Computed values

HISS predicts that trigonal Ga$_3$Al$_{19}$In$_2$Sb$_{24}$ in P31m, trigonal (near configuration) (remark: doubtful: it includes the strain energy of another functional's geometry) has a pair interaction energy (negative = attractive) of 0.073 eV.

r2SCAN gives the (010) face of orthorhombic triiron boride (Fe$_3$B) in Pnma, orthorhombic (6.5 Å thick layer) a workfunction of 3.74 eV.

MS-B86bl gives monoclinic InGa$_3$AlP$_5$(010) in Cm, monoclinic (5.9 Å thick layer) (remark: doubtful: it includes the strain energy of another functional's geometry) a surface energy per unit area of 0.77 J/m².

PBEsol+DMFT gives hexagonal V$_4$AuAsN$_2$(11$\bar{2}$0) in P$\bar{6}$m2, hexagonal (4.5 Å thick layer) a largest paramagnetic-state d-shell local moment at long times of 0.451 μB, a largest instantaneous d-shell magnetic moment of 1.869 μB and an effective mass enhancement of 1.402.